Calculations on a surface Si atom (bonded to 6 Ni and Si, and to Mo of the adsorbate; 1.1 Å below the adsorbate-free surface's top heavy atom) beside intact adsorbed MoO2Cl2 on bare NiSi(010), in the setting Pnma, whose b is the shortest axis (coverage 0.89 per nm²) with r²SCAN+rVV10 (remark: the thin slab distorts; the surface is metastable, as it has a lower form) yield a shortest Si-Ni bond distance of 2.29 Å, a maximum Si–Ni bond length of 2.69 Å, a d_Si-Si of 2.49 Å and a d(Si–Mo_ads) of 2.79 Å.